Within r2SCAN+rVV10, Pmc21 AlGaN2(100) [wurtzite (11-20)] on Cmcm MgTi2O5(001), fit 2 is found to have a work of separation of 1.48 J/m², a shortest distance across of 1.81 Å and an interface dipole of 2.37 eV.
P21/c MoO2(10-1) on F-43m CdSe(110) was studied in r2SCAN+rVV10 (remark: this method failed a lab check: work of separation), where its work of separation equals 0.612 J/m².
Within r2SCAN+rVV10, Pt3Ge(112) (I4/mcm) on SiC(110) (F-43m) (remark: this method failed a lab check: work of separation) is found to have a work of separation of 3.53 J/m².
Within r2SCAN+rVV10, ScVO4(110) (I41/amd) on ZnO(11-20) (P63mc) is found to have a work of separation of 0.691 J/m², a shortest distance across of 1.99 Å and an interface dipole of 0.341 eV.
Ag(100) (Fm-3m) on SrBiO3(010) (P21/c) was studied in r2SCAN+rVV10 (remark: this method failed a lab check: work of separation), where its work of separation equals 1.40 J/m².
Ti(0001) (P63/mmc) on MgTiO3(0001) (R-3) was studied in r2SCAN+rVV10 (remark: this method failed a lab check: work of separation), where its work of separation equals 2.67 J/m².
Within r2SCAN+rVV10, P-3m1 SrMg2Sb2(0001) on F-43m GaAs(100), fit 4 is found to have a work of separation of 0.962 J/m², a shortest distance across of 2.56 Å and an interface dipole of -1.05 eV.
Within r2SCAN+rVV10, Na2S(111) (Fm-3m) on InP(111)B (F-43m), lattice match 2 is found to have a work of separation of 0.814 J/m², a shortest distance across of 2.50 Å and an interface dipole of -1.78 eV.
Within r2SCAN+rVV10, I41/amd BaCu2O2(001) on F-43m InP(110), fit 2 is found to have a work of separation of 1.00 J/m², a shortest distance across of 2.06 Å and an interface dipole of -1.36 eV.
KF(100) (Fm-3m) on CuInS2(101) (I-42d), lattice match 2 was studied in r2SCAN+rVV10, where its work of separation equals 0.297 J/m², its shortest distance across equals 2.07 Å and its interface dipole equals -1.40 eV.
PtSb(10-10) (P63/mmc) on Hf(0001) (P63/mmc) was studied in r2SCAN+rVV10, where its work of separation equals 3.29 J/m², its shortest distance across equals 2.65 Å and its contact potential equals 0.0304 eV.
Within r2SCAN+rVV10, CaTe(100) (Fm-3m) on TbVO4(110) (I41/amd) is found to have a work of separation of 0.641 J/m², a shortest distance across of 2.29 Å and an interface dipole of -0.274 eV.